DFT results

Within PBEsol, the (010) surface plane of monoclinic rhodium silicide (RhSi) (P2₁/c, no. 14) (9.2 Å film) is found to have a workfunction of 4.56 eV.

a (110)-oriented L10 MnGa surface (P4/mmm, no. 123) (3.8 Å film) was studied in PBEsol, where its workfunction equals 4.27 eV.

monoclinic PtPdGeSi (P2₁/m, no. 11) was studied in PET-MAD-S 1.6 (machine-learned potential), where its bulk modulus K equals 140 GPa.

Within r2SCAN, the (11-20) surface of Zn4S3Te (P3m1) (9.8 Å film) (remark: doubtful: it includes the strain energy of another functional's geometry) is found to have a surface energy per unit area of 0.31 J/m².

orthorhombic NiPtGeSi (Pmn2₁, no. 31) was studied in PBE, where its average DOS within approximately ±0.2 eV of the Fermi level equals 0.305 states/eV per atom, its Hill shear modulus equals 58.60 GPa, its VRH Young's modulus equals 154.7 GPa, its Voigt-Reuss-Hill Poisson ratio ν_VRH equals 0.320, its longitudinal sound speed in the polycrystalline material equals 4.719 km/s and its transverse elastic wave velocity in the polycrystal equals 2.427 km/s.

Within PBE+D3(BJ), an ultrathin sheet of monoclinic InGa₃Se₄ (Cm, no. 8) (2 layers) (remark: doubtful) is found to have an electron affinity (EA) of 4.16 eV.

a (10-10)-oriented wurtzite cadmium selenide surface (11.2 Å film) was studied in HSE06@PBE, where its computed band gap equals 1.94 eV. In the lab, bulk CdSe (hexagonal, P63mc) shows a band gap of 1.8 eV.

a (110)-oriented chalcopyrite magnesium silicon arsenide surface (I-42d, no. 122) (10.5 Å film) was studied in WC (remark: doubtful: it includes the strain energy of another functional's geometry), where its surface energy per unit area equals 0.74 J/m².

Within PBEsol, a sheet of TiVO4 is found to have a net magnetization of 0.17 μB per atom.

An ultrathin sheet of Bi₂Sb₂TeSe₅ was studied in r2SCAN (remark: doubtful), where its ionization energy equals 5.78 eV.

a (0001)-oriented hexagonal Pt₂Si₃ surface (P6₃/mmc, no. 194) (18.1 Å film) was studied in r2SCAN, where its workfunction equals 4.28 eV.

Within PET-MAD-S 1.6 (machine-learned potential), cubic InMo₃ (Fm-3m, no. 225) is found to have a ΔH_f of 0.34 eV atom⁻¹.

Within PBEsol, a (11-20)-oriented trigonal MgCdSSe surface (P3m1, no. 156) (10.4 Å film) is found to have a computed minimum vertical band gap of 1.985 eV.

Within r2SCAN, a film, in (10-10) orientation, of magnesia (MgO) (about 12 Å thick, with Zn for the outermost Mg) is found to have an ionization energy of 5.91 eV.

Within PBEsol, a film, in (110) orientation, of Au₂Al (about 9 Å thick, with Be for the outermost Al) (remark: doubtful) is found to have an average DOS within approximately ±0.2 eV of the Fermi level of 0.304 states/eV per atom.

monoclinic InAlO₃ (C2/m, no. 12) was studied in PBE (remark: doubtful: it includes the strain energy of another functional's geometry), where its ΔH_f equals -2.13 eV atom⁻¹.